Simulation summary

Calculations on EuGe2-type BaSi2 (6 GPa) with DFT (LDA) yield a density of states within about 0.2 eV of the Fermi level of 0.379 states/eV per atom and a mean Fermi velocity of 5.821 10⁵ m/s. Calculations on InSiTe2S [C2] with SevenNet-l3i5+D3(BJ) (machine-learned potential) yield a formation energy of -0.4 eV/atom. With r2SCAN+D3(BJ), we obtain for ordered Mg0.2Cd0.8Te0.6S0.4 [Cm] an electron effective mass of 0.14 m_e. Calculations on Ba2ErTaO6 [Fm-3m] with DFT-HSE06 (remark: doubtful: the run may have ended in a false, metastable or unconverged electronic or spin state) yield a calculated band gap of 0.0 eV. Calculations on NiTa2S2O4 [Cm] with DFT-r2SCAN yield a mean distance from O to its 3 nearest neighbours of 2.072 Å and a mean distance from S to its 3 nearest neighbours of 2.417 Å. Calculations on ordered Zn0.5Cd0.25Hg0.25S0.75Se0.25 [Pm] (under biaxial strain of -2.4% in the (001) plane) with DFT-HSE06 yield a lattice constant a of 6.488 Å, a lattice constant b of 3.916 Å, a lattice constant c of 7.205 Å, a density of 5.615 g/cm³, a mean distance to the nearest neighbour of 2.403 Å and a shortest distance from Cd to its first shell of neighbours of 2.528 Å. With EAM (force field), we obtain for TiMo7 [P4/mmm] (under biaxial strain of -1% in the (001) plane) (remark: without LO-TO splitting) a highest zone-center phonon of 307 cm-1. With DFT-HSE06, we obtain for MgNiGa [I4mm] a lowest optical phonon at the zone centre (negative if imaginary) of 161.0 cm⁻¹. With r2SCAN+rVV10, we obtain for Al3AsSb2 [I-4m2] (under uniaxial strain of +1.5% in the [001] direction) a calculated band gap of 1.3 eV. Calculations on BaPtN [P42/mmc] with DFT-PBEsol yield a bulk modulus of 104 GPa. With DFT-HSE06, we obtain for InAl3N3As [R3m] a calculated band gap of 0.0 eV. Calculations on CoGaGe [F-43m] with r2SCAN+rVV10 yield a volume of 14 Å³/atom.